r2SCAN+rVV10 predicts that the reaction MoOF3* + H2 → MoHF3(OH)* on N-MoOF3* on AlN(0001) (surface Al terminated by 75% NH2 and 25% NH3), formed by reaction of MoOF4 with N-H* and elimination of HF (1.00 nm² of surface per supercell) (remark: the polar slab has an unscreened field; the precursor's own reaction is doubtful; the reference surface relaxed to a lower form) has a Bader charge of the reacting Mo atom at the transition state of 2.72 e and a Bader charge of the reacting O atom at the transition state of -1.08 e.